## bare Ir(111), Cr atom (in C4CrO4; bonded to 4 C, and to 3 Ir of the surface) of reacted Cr(CO)6 (split into C4CrO4 (on Ir) and 2 × CO (on Ir)), coverage 0.98 per nm²
RPBE ΔSCF on r2SCAN+rVV10 geometries results
remark: not checked against measurements; other products may be lower; less sure for a transition metal in a compound
core-level Cr 2p3/2 binding-energy shift (relative to Cr bonded to 6 C in gaseous Cr(CO)6, after adding the adsorbate-free surface's work function): -2.40 eV

## reaction 2 Co(iPr-amd)2(g) + 9 Al(CH3)3(g) + 3/2 H2(g) → Co2Al9(s) + 10 CH3CHCH2(g) + 8 HCN(g) + 21 CH4(g), iPr-amd: N,N'-diisopropylacetamidinate
r2SCAN+rVV10//rev-vdW-DF2 results
remark: this method missed its lab check, putting depositions too far uphill
electronic reaction energy: 4.49 eV
reaction free energy with each gas at 1 bar (200 °C): -13.11 eV
reaction free energy with each gas at 1 bar (300 °C): -16.52 eV
reaction free energy with each gas at 1 bar (400 °C): -19.86 eV